Calculated properties

Calculations on a tin substitutional on antimony (SnSb) (site 3 of 3) in In2Ga2PSb3 in Pmm2, No. 25 (1 in 12) with DFT-r2SCAN yield a cell length a of 4.309 Å, a lattice parameter b of 4.372 Å, a lattice constant c of 12.52 Å, an average nearest-neighbor distance at the 4-coordinate dopant site of 2.685 Å and a ΔV/V (per-atom volumes) of -0.106 %.
With DFT-r2SCAN, we obtain for Nb substituting for Ta in TiTaCo2Al4 in Pmm2 (1 in 4) a cell length a of 2.890 Å, a lattice parameter b of 4.319 Å, a lattice constant c of 8.976 Å, an average nearest-neighbor distance at the 12-coordinate dopant site of 2.809 Å and a ΔV/V (per-atom volumes) of 0.075 %.
Calculations on VNi2Te3 in P21/m, No. 11 with rVV10 yield a cell length a of 7.512 Å, a lattice parameter b of 3.713 Å and a lattice constant c of 10.13 Å.
With DFT-r2SCAN, we obtain for a germanium substitutional on bismuth (GeBi) in BaSrBiSbO6 in R3, No. 146 (1 in 4) a cell length a of 5.964 Å, a lattice constant c of 14.53 Å, an average nearest-neighbor distance at the 6-coordinate dopant site of 2.184 Å and a ΔV/V (per-atom volumes) of -2.400 %.
With DFT-r2SCAN, we obtain for a phosphorus substitutional on oxygen (PO) (next to 2 Ru) in Ba3ZrRu2O9 in P63/mmc, No. 194 (1 in 18) a cell length a of 5.850 Å, a lattice constant c of 14.53 Å, an average nearest-neighbor distance at the 2-coordinate dopant site of 2.228 Å and a ΔV/V (per-atom volumes) of 3.406 %.
With DFT-HSE06, we obtain for a selenium substitutional on oxygen (SeO) (5-fold site) in Sr2MgTeO6 in C2/m, No. 12 (1 in 24) a cell length a of 10.00 Å, a lattice parameter b of 5.603 Å, a lattice constant c of 5.639 Å, an average nearest-neighbor distance at the 2-coordinate dopant site of 2.424 Å and a ΔV/V (per-atom volumes) of 5.402 %.
With DFT-r2SCAN, we obtain for LaNi6Ge4 in P-6m2, No. 187 a cell length a of 6.786 Å and a lattice constant c of 3.858 Å.
Calculations on HfSeTe in C2/m, No. 12 with r2SCAN+D3(BJ) yield a cell length a of 14.51 Å, a lattice parameter b of 3.871 Å and a lattice constant c of 6.682 Å.
With DFT-r2SCAN, we obtain for TiCr in P63/mmc, No. 194 a cell length a of 4.861 Å and a lattice constant c of 8.276 Å.
Calculations on ScHfCoCu in F-43m with DFT-PBEsol yield a cell length a of 6.287 Å, a crystallographic density Dx of 9.245 g/cc, an average nearest-neighbor distance of 2.722 Å and an average bond length from Co to its 8 closest atoms of 2.722 Å.
Calculations on PoSe3 in Im-3m, No. 229 with DFT-r2SCAN yield a cell length a of 5.920 Å, a crystallographic density Dx of 7.137 g/cc, an average nearest-neighbor distance of 2.960 Å and a minimum distance between any two atoms of 2.960 Å.
Calculations on Ca substituting for Y (17-fold site) in YSi3 in I4/mmm (1 in 8) with DFT-r2SCAN yield a cell length a of 7.222 Å, a lattice constant c of 10.89 Å, an average nearest-neighbor distance at the 17-coordinate dopant site of 3.302 Å and a ΔV/V (per-atom volumes) of 0.567 %.